crystal	symmetry	system	method	result
rock-salt LaP	-	temperature: 300, doping: 20	DFT (PBEsol)	Fermi surface complexity factor at 300 K for an electron concentration of 10²⁰ cm⁻³ 5.4; Fermi surface complexity factor at 300 K for a hole concentration of 10²⁰ cm⁻³ 3.5
LiBiTe₂	R3̄m	temperature: 300, doping: 20	DFT (r2SCAN)	Fermi surface complexity factor at 300 K for an electron concentration of 10²⁰ cm⁻³ 1.6; best-to-worst-axis S²σ ratio at 300 K, at the electron concentration that maximises the best-axis S²σ 200.2; Fermi surface complexity factor at 300 K for a hole concentration of 10²⁰ cm⁻³ 4.1; p-type PF_best/PF_worst at 300 K and the optimal doping for the best axis 1.3
TlCuTe	Pnma	temperature: 300, doping: 20	DFT (r2SCAN)	Fermi surface complexity factor at 300 K for an electron concentration of 10²⁰ cm⁻³ 1.8; best-to-worst-axis S²σ ratio at 300 K, at the electron concentration that maximises the best-axis S²σ 1.9; Fermi surface complexity factor at 300 K for a hole concentration of 10²⁰ cm⁻³ 1.7; p-type PF_best/PF_worst at 300 K and the optimal doping for the best axis 3.8; two-signed Seebeck coefficient at 300 K -30 μV/K
RbLiCd2Bi2	P-3m1	temperature: 300, doping: 20	DFT (r2SCAN)	Fermi surface complexity factor at 300 K for an electron concentration of 10²⁰ cm⁻³ 2.5; best-to-worst-axis S²σ ratio at 300 K, at the electron concentration that maximises the best-axis S²σ 37.8; Fermi surface complexity factor at 300 K for a hole concentration of 10²⁰ cm⁻³ 10.1; p-type PF_best/PF_worst at 300 K and the optimal doping for the best axis 5.7; two-signed Seebeck coefficient at 300 K 0 μV/K